First-principles data

[DD-PBE0 on HSE06 geometries] alpha-quartz SiO2 (space group #154), nearest-neighbor Al_Si–Al_Si pair, charge -1, spin 1/2, about C1 symmetry, nucleus: O with 1 Si at 1.58 Å and 1 Al at 1.71 Å, 2.67 Å from the atom with the most spin: isotropic ¹⁷O hyperfine coupling a = -11.1 MHz, axial ¹⁷O hyperfine coupling b (A∥ = a + 2b) = -4.83 MHz, quadrupole coupling eQVzz/h of ¹⁷O = -3.68 MHz, net spin on the atom (in its Voronoi cell) = 0.024 electrons